DFT results

compound; symmetry; case; lab value; functional; remark; result
Ti3AlC2; P63/mmc; -1.5% uniaxial strain along [0001]; unstrained Ti3AlC2 (MAX phase, P63/mmc): band gap 0 eV (a metal, no gap); DFT (PBE); -; theoretical band gap 0.00 eV
Cr1 O4 Rh2; Fd-3m; -; -; DFT (PBEsol); doubtful; E_f -0.83 eV per atom
Br1 Rb1; Pm-3m; (001) in-plane biaxial strain of +2%; -; PBEsol+D3(BJ); -; "E_strain 3.457 meV/atom; average in-plane stress (tensile positive) 0.896 GPa"
Pt3IrAl4; R3; -2% uniaxial strain along [0001]; -; revPBE; -; theoretical band gap 0.00 eV
MgTl2C2; P-3m1; -; -; PET-OMAD-S (machine-learned potential); -; "elastic tensor component C44 12.22 GPa; Poisson's ratio νH in the Hill approximation 0.375; longitudinal wave velocity of the polycrystalline aggregate 3.043 km/s; speed of sound (shear waves, polycrystal) 1.360 km/s; elastic Debye temperature θD 179.3 K"
Hf3ZrSe8; C2/m; -2% biaxial strain in the (100) plane; -; r²SCAN+D3(BJ); -; V/N 24.4 Å3/atom
C1 Cd1 Se1 Zr1; P3m1; -; -; GW (G0W0@LDA); -; theoretical band gap 1.50 eV
Pt6 Sn1 Zn1; P4/mmm; ε = +2.4% along [001], all other strain components zero; -; DFT (PBEsol); -; "density of electronic states g(E) within roughly 0.2 eV on either side of the Fermi level 0.712 states/eV per atom; E_strain 8.909 meV/atom; uniaxial stress (tension positive) 7.318 GPa"
C1 Na1 Sb1 Ti2; P4/mmm; -; -; HSE06 hybrid DFT; -; theoretical band gap 0.00 eV
NiPt; Pm-3m; -; -; DFT (PBE); -; V/N 13.3 Å3/atom
GaBP2; P3m1; -; -; DFT (PBE); -; "lattice parameter a 3.524 Å; c 5.958 Å; crystal density 3.691 g/cm3; ⟨dNN⟩ 2.090 Å"
ordered AlSe0.25S0.75; P3m1; in the Ga4SeS3 lattice; -; HSE06@PBE; -; theoretical band gap 1.85 eV
C1 N2 Nb2 W1; Imm2; -; -; vdW-DF-cx; -; density of electronic states g(E) within roughly 0.4 eV on either side of the Fermi level 0.136 states/eV per atom
ordered SiAs0.5P0.5; -; sheet, +2% in-plane biaxial strain; -; DFT (PBEsol); doubtful; EA 4.09 eV
Li1 Nb1; Pmma; -; -; DFT (PBEsol); -; V/N 17.1 Å3/atom
ordered Ba0.5Sr0.5Si2; P-3m1; -; -; PBE+D4+U; -; V/N 23.8 Å3/atom
Nb2 W1; P-3m1; -; -; DFT (PBEsol); -; density of electronic states g(E) within roughly 0.2 eV on either side of the Fermi level 0.892 states/eV per atom
Au3 Cu1 Sn4; P-3m1; (0001) in-plane biaxial strain of -2%; -; PW91; doubtful: it includes the strain energy of another functional's geometry; E_strain 9.489 meV/atom
Bi2 Ni3 Sn2; Cm; at p = 9 GPa; -; DFT (PBE); -; density of electronic states g(E) within roughly 0.2 eV on either side of the Fermi level 0.392 states/eV per atom
Mo1 N2 V1; P4/mmm; -; -; revTPSS; -; magnetic moment per atom 0.15 μ_B/atom
ordered Sn1.5Ge1.5N4; Imm2; -; -; DFT (PBE); -; theoretical Eg^dir 0.547 eV
ordered Sn0.5Si0.5O2; Cmmm; -; -; DFT-LDA; -; theoretical band gap 2.08 eV
Li1 Na1 Nb1 O6 Ta1; R3; -; -; r²SCAN+rVV10; -; effective mass of electrons 1.24 m₀
GeSi2O6; C2; +2% biaxial strain in the (001) plane; -; HSE06@PBE; -; theoretical Eg^dir 6.621 eV